{"formula": "BeGeP2", "sg": "I-42d", "case": "(001) surface, ending in half a plane of P over BeGe, from the bulk band edges", "xc": "DFT-r2SCAN", "CBM depth below vacuum [eV]": 4.58}
{"formula": "NdRh₂Si₂", "sg": "#139", "case": "(101) facet, half a layer of Nd termination above Rh", "xc": "DFT-r2SCAN", "shift of the outer Nd atoms toward the vacuum, relative to the slab midplane [Å]": -0.18}
{"formula": "rock salt lead telluride", "case": "vacant Te site", "xc": "r2SCAN+rVV10 with HSE06 band edges", "remark": "further charges may be stable", "(+2/0) thermodynamic transition level above the valence band edge [eV]": 0.69, "(+2/0) thermodynamic transition level below the conduction band edge [eV]": 0.46}
{"formula": "CsC₂O₂", "sg": "#12", "case": "(100) facet, Cs termination above 2 O", "xc": "DFT-r2SCAN", "shift of the outer Cs atoms toward the vacuum, relative to the slab midplane [Å]": -0.14}
{"formula": "Y₆W₀.₅Te₀.₅O₁₂", "sg": "#148", "case": "random-alloy phase", "xc": "DFT-r2SCAN", "average volume per atom [A^3/atom]": 13.5}
{"formula": "C15 LuRh2", "sg": "Fd-3m", "case": "(100) surface, ending in half a plane of Lu over 2 Rh", "xc": "DFT-r2SCAN", "shift of the outer Lu atoms toward the vacuum, relative to the slab midplane [Å]": -0.28}
{"formula": "piemontite (Ca₂MnAl₂Si₃O₁₂(OH))", "case": "(001) facet, half a layer of Al termination above CaO, from the bulk band edges", "xc": "r2SCAN+U", "CBM depth below vacuum [eV]": 3.94}
{"formula": "Tb₃ONSe₂", "sg": "#12", "case": "H in an interstitial position", "xc": "r2SCAN with HSE06 band edges", "remark": "4f levels left out", "(+1/-1) thermodynamic transition level above the valence band edge [eV]": 2.08, "(+1/-1) thermodynamic transition level below the conduction band edge [eV]": 0.85}
{"formula": "Ge(SeO₃)₂", "sg": "#14", "case": "S at the O position, crystallographic site 4e at (0.29, 0.71, 0.59), synthesis conditions most favoring the defect", "xc": "r2SCAN with HSE06 band edges", "remark": "further charges may be stable", "midgap formation energy [eV]": 2.93}
{"formula": "CaGe₂VO₇", "sg": "#5", "case": "(001) facet, O termination above Ge, from the bulk band edges", "xc": "DFT-HSE06", "CBM depth below vacuum [eV]": 3.50}
{"formula": "Cu₂MgSnTe₄", "sg": "#121", "case": "vacant Cu site, in the growth regime where the defect forms most readily", "xc": "r2SCAN+rVV10 with HSE06 band edges", "formation energy E_f of the defect with charge 0 for a Fermi level at the top of the valence band [eV]": 0.62, "formation energy E_f of the defect with charge -1 for a Fermi level at the top of the valence band [eV]": 0.68}
{"formula": "SiB3", "sg": "Imma", "case": "In on Si's site, site 8h at 0 0.15 0.0", "xc": "r2SCAN with HSE06 band edges", "spectral width of the emission at T = 300 K (h⁺ capture, initial q = -1) [eV]": 0.31}
{"formula": "Ba₂CaWN₄", "sg": "#70", "case": "(001) facet, Ba termination above Ca, from the bulk band edges", "xc": "DFT-r2SCAN", "CBM depth below vacuum [eV]": -0.10}
{"formula": "NiCu₃", "sg": "#166", "case": "(101̄1) facet, half a layer of Cu termination above Cu and Ni", "xc": "DFT-r2SCAN", "surface energy σ [J/m²]": 1.92}
{"formula": "MnCu4Sn", "sg": "F-43m", "case": "(111) surface, ending in half a plane of Sn over 3 Cu", "xc": "DFT-r2SCAN", "electron work function [eV]": 4.81}
{"formula": "wurtzite zinc oxide", "sg": "#186", "case": "zinc divacancy", "xc": "DFT-HSE06", "remark": "the host may rearrange around v_Zn–v_Zn(-1)", "complex binding energy (positive = bound) for Va_Zn⁻¹ + Va_Zn⁰ ⇌ (Va_Zn-Va_Zn)⁻¹ [eV]": 1.42}